With RPBE-D3(0) on r2SCAN+rVV10 geometries, we obtain for one F atom on free-standing pristine monolayer h-BN (remark: r2SCAN+rVV10 missed the one such barrier measured; bonds of the sheet break open; the atom probably desorbs more easily than it passes; partly strain, at r2SCAN+rVV10's lattice constant) a sheet-crossing barrier E_b referenced to the landing site of 5.37 eV. Calculations on a supported W_5 cluster on a single layer of MoS2 (most favorable adsorption geometry found, cluster unreacted with the surface) with GGA-PBEsol (remark: the same calculation in r2SCAN+rVV10 missed its lab check; rests on an intact structure that is metastable against reacting with the surface) yield a binding energy per atom relative to isolated adatoms (positive = bound) of 3.26 eV, a single-atom removal energy, referenced to an isolated adatom on the surface of 4.15 eV, an E/atom above the bulk metal of 3.33 eV and a cohesive energy per atom of the adsorbed cluster, including its bonding to the surface, vs. free atoms (positive = bound) of 5.81 eV.